compound & space group & method & density of states within about 0.4 eV of the Fermi energy [states/eV per atom] \\
\hline
HfNb2WN4 & P-6m2 & DFT (r2SCAN) & 0.349 \\